Calculated properties

At the level of a mean-field microkinetic model on r2SCAN+rVV10//rev-vdW-DF2 (worse than guessing on published processes), thermal ALD of Ru on Ru(10-11) from Ru(acac)3, then H2 (doses: 10 Pa for 2 s then 100 Pa for 10 s, with 5 s purges, acac: acetylacetonate) (remark: this model missed its lab check; the precursor already loosens a ligand as it lands; the model has no sink for the precursor's carbon, so any that stays limits growth; self-limited growth, with solid C favoured) shows a net GPC (Ru, 300 °C) of 0.18 atoms/nm² and a net GPC (Ru, 400 °C) of 0.60 atoms/nm².